Computed values

| crystal | method | result |
|---|---|---|
| Ta(cyclo[CCHCHCHCH])(CO)4 adsorbed on Al-terminated Al3Ta(110) | rev-vdW-DF2 | adsorbate net charge from Bader charge analysis -3.73 e; Δφ on adsorption at 1.86 nm² per adsorbate 0.57 eV; highest adsorbate normal-mode frequency (harmonic approximation) 3121 cm⁻¹ |
| BCl/Ir(111) | rev-vdW-DF2 | adsorbate net charge from Bader charge analysis 0.22 e; Δφ on adsorption at 1.03 nm² per adsorbate 0.06 eV; highest adsorbate normal-mode frequency (harmonic approximation) 906 cm⁻¹ |